[r2SCAN, static, by perturbation theory] Rb2W3O9(SeO3) [P63]: max. static d_eff (all polarizations parallel) = 6.70 pm/V, powder-averaged static SHG coefficient = 5.50 pm/V